Calculated properties

Q: What does HSE06 ΔSCF give for an added N atom (bonded to 2 H at 1.00 to 1.01 Å and 1 Si at 1.70 Å; 0.3 Å into the amorphous SiO2 from the Si0.75Ge0.25/SiO2 interface at the channel's upper face) at a Si dangling bond (backed by one Ge, one O and one Si) with added NH2 (charge 0; 0.3 Å into the amorphous SiO2 from the Si0.75Ge0.25/SiO2 interface at the channel's upper face) in a stack of HfO2/SiO2/Si0.75Ge0.25(001) (channel strained to Si) (remark: atoms' shifts narrowly missed their lab check; one small model of the interface; the alloy is an ordered stand-in)?
A: The N 1s core-level energy below the Si0.75Ge0.25 valence band maximum, with one-point calibration to experiment is 397.70 eV.

Task: estimate the r²SCAN+rVV10 on rescaled rev-vdW-DF2 geometries result for an adsorbed C atom on ScSi(010) with Sc termination (a, b, c with c < a < b, 1.7 atoms of C per nm², most favourable site) (remark: the same calculation in rev-vdW-DF2 missed its lab check on pure metals).
Answer: adsorption energy of carbon with respect to gaseous CH4 less 2 H2 (negative values are exothermic) 2.67 eV

Q: What does r2SCAN give for interstitial Zr at the perfect screw dislocation in Si (Fd-3m) (Burgers vector 1/2⟨110⟩, line along ⟨110⟩, core structure: glide set, reconstructed with a double period, one defect per 15.4 Å of line) (remark: not checked against measurements)?
A: The charge transition level ε(+1/0) in the bulk, relative to the VBM is 0.64 eV and the charge transition level ε(0/-1) in the bulk, relative to the VBM is 0.70 eV.

Q: What does r2SCAN give for CaO (No. 225) ([111] tensile deformation with full transverse and shear relaxation) (remark: past the first instability in r2SCAN)?
A: The lowest vibrational frequency of a small supercell strained 20% in tension (rigid translations removed, imaginary shown as negative) is -3.02 THz, the lowest vibrational frequency of a small supercell strained 22.5% in tension (rigid translations removed, imaginary shown as negative) is -4.56 THz and the lowest vibrational frequency of a small supercell strained 35% in tension (rigid translations removed, imaginary shown as negative) is -8.70 THz.

Task: estimate the r²SCAN with semicore states result for an O atom (bonded to 3 In and 1 Zn at 2.01 to 2.18 Å) in amorphous InGaZnO_x (In/Ga/Zn molar ratio 10/1/1) (non-defective cell, melt-quench realization 7) (remark: such values missed their lab check; a learned potential made the glass; the sign means little, as η is near 1).
Answer: nuclear quadrupole coupling constant C_Q of ¹⁷O 2.51 MHz

Q: What does HSE06 give for Bi on Zr's site in monoclinic ZrO2 (P21/c) (charge 0, spin 1/2, about C1 symmetry, nucleus: O with 2 Zr at 2.05 to 2.14 Å and 1 Bi at 2.13 Å, 2.13 Å from the atom with the most spin) (remark: this charge is never the stable one)?
A: The local p-channel spin population (PAW-sphere projection) is 0.094 electrons.

Q: What does r2SCAN give for a pair of boron and carbon interstitials in Mo (No. 229) (108 atoms in the defect-free supercell) (remark: not checked against measurements; the interaction reaches far, so further shells and periodic images may matter)?
A: The E_bind for the most energetically favourable geometry found (positive if bound) is 0.405 eV.

Task: estimate the rev-vdW-DF2 with spin-orbit coupling result for a ZrSSe (S-Zr-Se from the bottom) on SnSe2 bilayer in AbC AbC stacking (bottom-up stacking notation, uppercase anions, strained into a commensurate 1×1 cell) (remark: not checked against measurements).
Answer: computed band gap Eg 0.44 eV